Computed values

| Formula | System | Theory | Remark | Distance between the top and bottom atomic planes [Å] | Δz of the middle anion above the metals' average [Å] | out-of-plane polarization P_2D (positive upward) [pC/m] | Change in electrostatic potential from the vacuum below to the vacuum above [V] |
|---|---|---|---|---|---|---|---|
| single-layer α-In2Se3-structured Ga2Se2Te with atomic planes Se/Ga/Te/Ga/Se from the bottom up | relaxed from a polar start, fourfold metal below and sixfold above | DFT-LDA | not checked against measurements; rough, as the gap is nearly or fully closed; the polar form is unstable; another form is lower than the polar one | 6.69 | 0.349 | -7.64 | -0.862 |